Calculated properties

With RPBE, we obtain for Ti transport along the (11-22)/[1-100] symmetric tilt grain boundary in hexagonal close-packed Ru (remark: the same calculation in r2SCAN missed its lab check) a segregation energy relative to the most stable site in bulk Ru (negative = favourable) of -0.27 eV.